Within LDA, Mg₂GeTiO₆ [Cc] is found to have a hole mass (harmonic mean over directions) of 3.561 m_e. Within rSCAN, ScAlNb2O8 [Cm] (remark: doubtful) is found to have a hole mass (harmonic mean over directions) of 4.688 m_e.